BaSrHf2O6 in #44
functional: hybrid DFT (HSE06)
calculated smallest direct gap: 5.56 eV

Cs2NaGaF6 in #225
functional: PBEsol, Reuss's bound at 300 K
PBEsol Reuss bulk modulus KR at 300 K: 34 GPa